La₂RuC₄ in Ibam by DFT (r2SCAN) → net magnetic moment 0.00 μB/atom
SrNi₄O₈ in R-3m by r²SCAN+DMFT at 600 K → magnetic ions' share of the states at the poorer edge of that gap 0.00 %
Fe₂Pt in I4/mmm by DFT (r2SCAN) → bulk modulus 197 GPa
Sr4Mo3O10 in I4/mmm, (001) surface by DFT (r2SCAN) → surface energy 0.85 J/m2